Simulation summary

DFT (r2SCAN) gives CdCu2Gd2 (P4/mbm) a mean Bader charge on gadolinium atoms of 1.41 e, a mean Bader charge on copper atoms of -1.06 e and a mean Bader charge on cadmium atoms of -0.70 e.
DFT (r2SCAN) predicts that GaMg2Sr8 (C2/m) has a net magnetization of 0.08 Bohr magnetons per atom.
DFT (r2SCAN) predicts that GaAgMgY (F-43m) has a dip position in the reflection spectrum of 570 nm and a dip reflectance of 51 %.
r2SCAN+rVV10 gives NdTe2Se (Cmcm) a single-crystal elastic constant C44 of 15.4 GPa, a single-crystal elastic constant C55 of 58.7 GPa and a single-crystal elastic constant C66 of 16.0 GPa.
hybrid DFT (HSE06) predicts that UInI6 (R-3) has a computed energy gap of 1.09 eV.
r2SCAN+rVV10 predicts that FeY (P63/mmc) has an average imaginary part of the interband relative permittivity (800–2500 nm) of 30.
DFT (r2SCAN) predicts that RuNiMgP2 (I-4m2) has a mean Bader charge on magnesium atoms of 1.66 e, a mean Bader charge on nickel atoms of -0.01 e, a mean Bader charge on ruthenium atoms of -0.43 e and a mean Bader charge on phosphorus atoms of -0.61 e.
DFT (r2SCAN) predicts that AuAg2Ca (P21/c) has an electronic density of states at the Fermi level N(E_F) of 0.32 per eV per atom.